Crystal & Space group & System & Functional & Result \\
\hline
rhombohedral GeTe & - & interstitial N & r2SCAN+rVV10 & shortest N–Ge bond length, q = -1 1.92 Å; shortest N–Ge bond length, q = -3 1.97 Å \\
GeAsSe & Pnna & N on Se's site & HSE06 & shortest N–Ge bond length, q = +1 1.91 Å; distance of the N atom from the lattice site, charge +1 1.37 Å; shortest N–Ge bond length, q = 0 1.84 Å; distance of the N atom from the lattice site, charge 0 0.68 Å; shortest N–Ge bond length, q = -1 1.80 Å; distance of the N atom from the lattice site, charge -1 0.50 Å \\
diamond-cubic Ge & Fd-3m & N on Ge's site & DD-RSH-CAM & shortest N–Ge bond length, q = 0 2.10 Å; distance of the N atom from the lattice site, charge 0 0.00 Å; shortest N–Ge bond length, q = -1 2.09 Å; distance of the N atom from the lattice site, charge -1 0.02 Å \\